Ti3Ir2Ga3 [P-62m] by HSE06 => formation energy from the elements -0.8 eV/atom
B4P2AsSb [P-4m2] by PET-OMat-S (machine-learned potential) => formation energy from the elements 0.0 eV/atom
ScAl2In3Se6 [Cm] by PBEsol => formation energy from the elements -0.8 eV/atom
RuBiSe [P21/c] by PBEsol => formation energy from the elements -0.3 eV/atom
Hg3S2Se [P63mc] by HSE06 (remark: doubtful: it includes the strain energy of another functional's geometry) => formation energy from the elements -0.3 eV/atom
LuTaO4 [I-4m2] by PBEsol => formation energy from the elements -3.2 eV/atom
SrAl2Ge2O8 [P-3] by HSE06 (remark: doubtful: it includes the strain energy of another functional's geometry) => formation energy from the elements -2.6 eV/atom
BaZnSn [C2/m] by HSE06 => formation energy from the elements -0.5 eV/atom
In3GaSe2S2 [Cm] by LDA => formation energy from the elements -0.5 eV/atom
Rb2PdF3Br [Amm2] by r²SCAN+SOC => formation energy from the elements -2.2 eV/atom
ZrW2Si6 [C222] by r2SCAN => formation energy from the elements -0.3 eV/atom
Hf3TaCN3 [Pmm2] by HSE06 (remark: doubtful: it includes the strain energy of another functional's geometry) => formation energy from the elements -1.5 eV/atom
Ag2AuIn [P4/mmm] by LDA => formation energy from the elements -0.1 eV/atom
HfAuCl6 [P-1] by rVV10 => formation energy from the elements -1.3 eV/atom
Ni5Pb [Cmmm] by SevenNet-l3i5 (machine-learned potential) => formation energy from the elements 0.1 eV/atom
TlSe-type InGaSe2 by LDA => formation energy from the elements -0.5 eV/atom
CsAuH3 [I4/mmm] by r²SCAN+D3(BJ) => formation energy from the elements -0.3 eV/atom
LaCuAl2Ga [I4mm] by MACE-MPA-0 (machine-learned potential) => formation energy from the elements -0.6 eV/atom
CsLi2As [R-3m] by PBEsol => formation energy from the elements -0.6 eV/atom
Ba3SrAsSbBr2 [Pm] by r2SCAN => formation energy from the elements -1.9 eV/atom
Mg3Zr4Al [P4/mmm] by HSE06 => formation energy from the elements 0.0 eV/atom
AlScInN3 [P2/m] by AM05 (remark: doubtful: it includes the strain energy of another functional's geometry) => formation energy from the elements -1.0 eV/atom
β-CdP2 by r²SCAN+D3(BJ) => formation energy from the elements -0.2 eV/atom
Ba2TiCuN [P4/mmm] by vdW-DF-cx => formation energy from the elements -0.4 eV/atom